Calculated properties

r2SCAN with half a core hole run on amorphous indium gallium zinc oxide with an atomic ratio of In:Ga:Zn = 4:1:1, O atom (neighbours In at 2.05 Å (which has 6 O), In at 2.11 Å (6 O), In at 2.15 Å (6 O)), defect-free, melt-quenched sample 4, broadened by 1 eV, energy scale aligned to the experimental peak of ZnO (remark: not checked against measurements; a learned potential made the glass) finished: peak cross-section of the O K-edge absorption (1st of 4 peaks) = 0.76 Mb, peak cross-section of the O K-edge absorption (2nd of 4 peaks) = 0.87 Mb, peak cross-section of the O K-edge absorption (3rd of 4 peaks) = 0.97 Mb, peak cross-section of the O K-edge absorption (4th of 4 peaks) = 0.47 Mb
HSE06-D3(BJ)//r2SCAN+rVV10 run on H-covered Si0.5Ge0.5(100) surface (2×1, 1 H on each dimer atom), etch step (*Ge)2(*SiH)GeH + O(g) → (*Ge)2(*SiH)Ge• + OH(g) (O• taking H), lateral cell size: 1.22 nm² (remark: its k-points omit Γ, so the gap may be too wide; one random arrangement of the alloy) finished: computed gap of the thin slab with its surface states (before the step) = 2.07 eV, highest occupied level of the slab (before the step, relative to vacuum) = -5.25 eV, lowest unoccupied level of the slab (before the step, relative to vacuum) = -3.18 eV
HSE06 on r2SCAN geometries run on amorphous gallium zinc oxide with an atomic Ga:Zn ratio of 1:2, Ga atom (neighbours O at 1.85, 1.86, 1.86 and 1.90 Å; nearest metal Ga at 2.93 Å; 2.84 Å from the defect) at interstitial H (charge +1; as a hydroxyl; nearest metals Zn at 2.5 Å, Zn at 2.7 Å, Zn at 2.8 Å, Ga at 2.8 Å and Ga at 3.1 Å) (remark: such values missed their lab check; a learned potential made the glass; includes a lasting rearrangement of the glass) finished: quadrupole coupling C_Q of ⁷¹Ga = -10.0 MHz, field-gradient asymmetry η = 0.81
r2SCAN+rVV10 run on P42/nmc-phase HfO2 with 12.5% La and 6.25% Ti cation substitution, compensated by vacancies on 3.12% of the O sites, stress-free, Hf26La4Ti2O62 SQS supercell, one configuration (remark: the tetragonal cell is distorted, and is tetragonal only on average) finished: density = 9.563 g/cm³, effective polar phonon frequency = 244 cm-1